First-principles data

We ran Tersoff (force field) on 6H-SiC (P63mc) (started as P63mc (form 2)) and found that its total energy with respect to the P3m1 structure is -489.9 meV atom⁻¹.

When wurtzite Si0.5Ge0.5 (P63mc) is calculated with PBEsol (remark: doubtful: it includes the strain energy of another functional's geometry), the total energy with respect to the P3m1 structure is 14.89 meV atom⁻¹.

We ran rigid-ion Morse (force field) on LiAlO2 (P63/mmc) and found that its total energy with respect to the P3m1 structure is -29.67 meV atom⁻¹.

When sphalerite (SZn) is calculated with MACE-MPA-0+D3(BJ) (machine-learned potential), the total energy with respect to the P3m1 structure is -1.48 meV atom⁻¹.